crystal; case; functional; Ge-Ge distance (bond to the leaving group) [Å]; Ge-F distance (new bond) [Å]; angle between the new bond and the bond to the leaving group [degrees]
third intermediate in the aqueous cleavage of the Ge-Ge bond of GeH(OH)2-GeH3 (a cluster model of germanium) by F⁻; "3 further explicit waters, etchant at 1 mol/L, associative path; at this point: with the bond broken and a new group on the center"; B3LYP-D4/C-PCM; 4.484; 1.872; 139